Ag1 Mo3 in Immm by r2SCAN => near-Fermi-level density of states (DOS, window half-width ≈ 0.2 eV) 0.767 states/eV per atom, average band velocity magnitude at EF 4.168 10⁵ m/s, direction-averaged ωp 5.290 eV, (ρλ)_avg over directions 8.530 10⁻¹⁶ Ω m²
Ga1 I4 Na1 Rb2 in P2/m, lattice parameters set to K2NaGaI4 values by r2SCAN => calculated Eg 3.28 eV
In1 Pd3 in Pm-3m, -0.8% [110] uniaxial strain by HSEsol => near-Fermi-level density of states (DOS, window half-width ≈ 0.2 eV) 0.506 states/eV per atom, average band velocity magnitude at EF 5.185 10⁵ m/s, energy relative to the unstrained structure 0.469 meV/atom, uniaxial tensile stress (negative in compression) -0.894 GPa
ordered Sr2Sb0.75As0.25 in Amm2 by HSE06 (remark: doubtful: it includes the strain energy of another functional's geometry) => Sr2Sb–Sr2As mixing energy (I4/mmm endmembers as reference) 7.796 meV/atom
SrRh3Ga2 in P6/mmm by PET-OMat-S (machine-learned potential) => frequency of the lowest Γ-point optical mode (negative values denote imaginary frequencies) 56.14 1/cm
H2 K2 Se1 in C2/c by PBEsol => E_form -0.66 eV/atom
Mo1 O3 Y1 in Pnma, ε = +2.4% along [001], all other strain components zero by r2SCAN (remark: not the ground state) => maximum atom-resolved spin moment 1.941 Bohr magnetons, energy relative to the unstrained structure 5.608 meV/atom, uniaxial tensile stress (negative in compression) 6.047 GPa
Mg1 Ni1 Y2 in P4/mmm by HSE06 => calculated Eg 0.00 eV
Ag1 Cs1 Se2 Zn1 in Cmme by PBEsol => hole effective mass (harmonic mean over directions) 0.768 m_0, VRH shear modulus G 9.11 GPa, Hill Young's modulus EH 23.85 GPa, maximum zone-centre phonon frequency ω_max of the modelled cell 243.8 1/cm, Poisson's ratio from the Hill-averaged bulk and shear moduli 0.309, longitudinal sound speed in the polycrystalline material 2.452 km/s
Hf1 Mg2 Zn2 Zr7 in I4mm by MS1 => near-Fermi-level density of states (DOS, window half-width ≈ 0.4 eV) 0.838 states/eV per atom
Hf3 Rh4 Ta1 in Cm by PET-OMat-S (machine-learned potential) => E_form -0.75 eV/atom
Pd1 Pt2 in Fmmm by HSE06 => near-Fermi-level density of states (DOS, window half-width ≈ 0.4 eV) 1.126 states/eV per atom